Calculated properties

At the HSE06 hybrid DFT level, Ba1 S6 Sr1 [C2, no. 5] (1/1 superlattice) shows an average nearest-neighbor distance around Ba (CN = 9) of 3.307 Å and an average nearest-neighbor distance around Sr (CN = 9) of 3.222 Å.